DFT results

amorphous Al2O3 on amorphous InGaZnO4, Al atom (bonded to 3 O at 1.70 to 1.78 Å and 1 F at 1.76 Å; bonded to the added F; 2.0 Å into the amorphous Al2O3 from the interface) at an O vacancy with added H and F (charge +2; 0.1 Å into the amorphous Al2O3 from the interface) in a stack by HSE (remark: one small model of the interface; includes a wider rearrangement of the stack) → ground-state Al partial charge from intrinsic atomic orbitals 1.39 e